Simulation summary

Crystal, Space group, Case, Method, Remark, Result, experiment
Ga3AlN4, Cm, -, SevenNet-0 (machine-learned potential), -, energy relative to the Pm ordering with 38% unlike pairs 0.566 meV/atom, -
Si6CGe5, P3m1, biaxially strained by -1.5% in the (0001) plane, PET-MAD-S 1.6 (machine-learned potential), -, strain energy E_s 5.641 meV/atom; avg. in-plane stress (+ = tension) -3.147 GPa, -
ZrN, P6_3/mmc, -, DFT (LDA), -, formation energy per atom -1.89 eV atom⁻¹, ZrN (Fm-3m): formation enthalpy -87 kcal/mol (298 K)
La2CoIn5Ga5, I-4m2, biaxially strained by +0.5% in the (100) plane, PET-OMat-S (machine-learned potential), -, cell volume per atom 24.0 Å³/atom, -
La2TiRuO6, P4/mmm, -, PET-OMat-S (machine-learned potential), -, lowest zone-center optical phonon frequency (negative if imaginary) -207.5 cm-1, -
HgI, F-43m, -, DFT (LDA), doubtful: it includes the strain energy of another functional's geometry, energy per atom referenced to the I4/mmm structure 355.5 meV/atom, -
CdHgI4, P-4m2, -, MACE-MPA-0+D3(BJ) (machine-learned potential), without LO-TO splitting, top zone-centre optical mode 158 cm-1, -
hexagonal WSi2, P6222, "+2% biaxial strain in the (11-20) plane, other dimensions held", r2SCAN+rVV10, -, "calculated direct gap E_g,dir 0.768 eV", -